DFT results

At the HSE06 level, HoCuTeS in P3m1, no. 156 (remark: 4f levels left out) shows a theoretical least direct gap of 2.57 eV.
At the r2SCAN level, Ca2TiO4 in Fd-3m shows a net magnetic moment of 0.00 μB per atom.
At the r2SCAN level, the (112) surface of HfCuGe2 in P4/nmm (remark: on (112), C next to Hf, O to Cu and Hf) shows an energy of CO2's fragments side by side in r2SCAN of -1.51 eV.
According to r2SCAN+rVV10, Pd4PbGeAs2 in Pm has a theoretical band gap of 0.00 eV.